{"compound": "Pd at the Σ5 (001) twist grain boundary in fcc Cu", "system": "substitutional at the most open Cu site, one solute per 0.64 nm²", "method": "r2SCAN", "remark": "this method missed its lab check", "segregation energy from a substitutional site in bulk Cu (negative if bound) [eV]": -0.31}